Calculated properties

Q: What does DFT-PBE give for hexagonal diamond elemental tin?
A: The lattice constant a is 4.692 Å, the cell parameter along the c axis is 7.709 Å, the ρ is 5.365 g cm⁻³, the average nearest-neighbor distance is 2.875 Å and the minimum pair distance r_min (H atoms omitted) is 2.875 Å.
Experimentally, Sn (white tin, I41/amd) has a density of 7.3 g/cm³ (293 K).

Task: estimate the DFT (LDA) result for a neutral Ru-site vacancy (V_Ru) (site 2 of 2) in orthorhombic OsRu3B8 in Amm2 (36-atom cell).
Answer: avg. 1NN radial relaxation around the defect (+ outward, − inward) -0.086 Å and maximum change in position of a host atom 0.141 Å

Q: What does DFT-PBEsol give for Nb4C3 in Fmmm?
A: The DOS near EF (about ±0.4 eV) is 0.427 states/eV per atom.

Task: estimate the PET-OMat-S (machine-learned potential) result for a sheet of CrPt3Se8 (remark: not the ground state; doubtful: the cell and its end members may not have kept one structure).
Answer: mixing enthalpy ΔH_mix with respect to CrSe2 and PtSe2 in the same 2D structure 35.09 meV per atom

Task: estimate the SCAN result for neutral antisite Ga on the Al sublattice (Ga_Al) (site 2 of 2) in orthorhombic Ga2Al3P5 in Imm2 (30-atom cell).
Answer: calculated widest DOS gap near the Fermi level EF 1.910 eV and calculated electronic gap between occupied and empty levels 1.910 eV

Task: estimate the PBE+D3(BJ) result for an isolated sheet of monoclinic TaSnSe2S2 in Pm (2 layers).
Answer: average nearest-neighbor distance 2.533 Å, z_max − z_min of the atomic positions 8.867 Å and mean spacing of neighbouring layers 5.855 Å

Q: What does MACE-MPA-0+D3(BJ) (machine-learned potential) give for an isolated sheet of trigonal InGaSeTe in P3m1 (1 layer)?
A: The cleaving energy is 0.42 J m⁻².

Task: estimate the DFT (LDA) result for a neutral Sb-on-Te antisite (6-fold site) in Sb2Te3 in R-3m (35-atom cell).
Answer: calculated electronic gap between occupied and empty levels 0.000 eV

Q: What does DFT-PBE give for a neutral Zr-site vacancy (V_Zr) in rhombohedral Hf3Zr2N5 in R-3m (30-atom cell)?
A: The DOS near EF (about ±0.4 eV) is 0.272 states/eV per atom.

Q: What does rev-vdW-DF2 give for monoclinic W2SSe3 in C2/m?
A: The cell volume per atom is 20.0 Å^3/atom.

Q: What does DFT-PBE give for GeSi4 in Cm?
A: The lattice constant a is 12.96 Å, the b-axis lattice constant is 3.910 Å, the cell parameter along the c axis is 9.574 Å, the ρ is 2.909 g cm⁻³, the average nearest-neighbor distance is 2.379 Å and the average distance between Ge and its 4 nearest neighbours is 2.423 Å.

Task: estimate the DFT-PBE result for the (10-10) surface of hcp aluminium in P63/mmc (4.9 Å film).
Answer: WF 4.12 eV
Measurements on Al (phase not stated) find a work function of 4.25 eV (in vacuum).

Task: estimate the r2SCAN+rVV10 result for the (10-10) surface of Pb2SnSeTe2 in P-3m1 (7.8 Å film).
Answer: surface energy 0.45 J m⁻²

Task: estimate the DFT-PBEsol result for orthorhombic manganese monoarsenide in Pnma.
Answer: lattice constant a 5.405 Å, b-axis lattice constant 3.365 Å, cell parameter along the c axis 5.962 Å, ρ 7.954 g cm⁻³, average nearest-neighbor distance 2.331 Å and separation of the closest pair of atoms 2.331 Å
When MnAs (phase not stated) is measured, the density is 6.18 g/cm³ (hexagonal).

Q: What does SCAN give for rock-salt RbBr in Fm-3m (remark: doubtful: it includes the strain energy of another functional's geometry)?
A: The heat of formation is -2.08 eV atom⁻¹.
When it is measured, the formation enthalpy is -2.045 eV/atom (cubic, 298 K).

Task: estimate the DFT-PBE result for a neutral O-site vacancy (V_O) in α-cristobalite silicon dioxide in P41212 (24-atom cell).
Answer: avg. 1NN radial relaxation around the defect (+ outward, − inward) -0.293 Å

Task: estimate the optB86b-vdW result for monoclinic H4MnO2Br2 in C2/m (remark: not the ground state).
Answer: net magnetic moment μ 0.56 Bohr magnetons per atom

Task: estimate the HSE06@PBE result for a sheet of Hf3S5Se in Cm (2 layers).
Answer: E_vac − E_CBM 4.80 eV

Task: estimate the WC result for an In substitutional (In_Ni) in fcc nickel (12.5% In) (remark: doubtful).
Answer: cell spin magnetic moment 2.484 μB

Q: What does r2SCAN+SOC give for an isolated sheet of monoclinic NbSnS3Se in Cm (1 layer)?
A: The DOS near EF (about ±0.2 eV) is 0.177 states/eV per atom.

Q: What does DFT (LDA) give for an isolated sheet of monoclinic SnPtSe4 in P2/m (2 layers)?
A: The IP is 5.52 eV.

Task: estimate the DFT-PBEsol result for the (001) surface of rock-salt erbium monophosphide (5.6 Å film) (remark: not the ground state).
Answer: DOS near EF (about ±0.2 eV) 3.190 states/eV per atom, spin polarisation in the vicinity of the Fermi level -91.95 % and largest local spin magnetic moment μ_spin 2.671 μB

Task: estimate the r2SCAN+rVV10 result for hexagonal LuAl3 in P63/mmc.
Answer: DOS near EF (about ±0.2 eV) 0.329 states/eV per atom

Q: What does optB88-vdW give for the (11-20) surface of hexagonal titanium(II) sulfide in P-6m2 (6.5 Å film) (remark: doubtful: it includes the strain energy of another functional's geometry)?
A: The surface energy is 1.81 J m⁻².

Q: What does DFT-PBEsol give for the (10-10) surface of trigonal CsInI2 in P-3m1 (9.0 Å film)?
A: The IP is 5.23 eV.

Q: What does DFT (LDA) give for tetragonal BiSb3O4Br4 in I4mm?
A: The electron effective mass is 0.44 m₀.

Task: estimate the DFT-PBE result for the (10-10) surface of trigonal YAl2N3 in P-3m1 (8.1 Å film).
Answer: surface energy 2.48 J m⁻²

Task: estimate the DFT-PBEsol result for the (11-20) surface of trigonal MgCd2SeTe2 in P3m1 (4.5 Å film).
Answer: surface energy 0.27 J m⁻²

Task: estimate the RPBE result for the (100) surface of tetragonal K2PtH4 in I4/mmm (14.2 Å film).
Answer: calculated direct gap Eg,dir 2.755 eV

Q: What does DFT-PBEsol give for Hg substituting for Ag in CaAgPO4 in Cmcm (1 in 4) (remark: doubtful)?
A: The cell spin magnetic moment is 0.217 μB and the largest local spin magnetic moment μ_spin is 0.086 μB.

Q: What does DFT-r2SCAN give for the (110) surface of tetragonal YScInN3 in I4mm (9.4 Å film)?
A: The surface energy is 1.01 J m⁻².

Q: What does PET-OMat-S (machine-learned potential) give for Zn substituting for Mg in Mg2VBr6 in P-31m (1 in 6)?
A: The substitutional energy is 2.06 eV.